Compound, Space group, Theory, ΔE_f [eV per atom]
ThPd2Al3, P6/mmm, r²SCAN, -0.90
MgPdBr6, Fdd2, r²SCAN+rVV10, -0.83
AgCuSiS3, Cc, r²SCANh, -0.54
TlOCl, R-3m, r²SCAN, -0.81
CsSnCl3, P63mc, PBE, -1.46
BaReF6, R-3, r²SCAN, -3.12
SnP2S6, P312, HSE06+D3, -0.35
TlAg5S3, P63/mcm, PBE, -0.14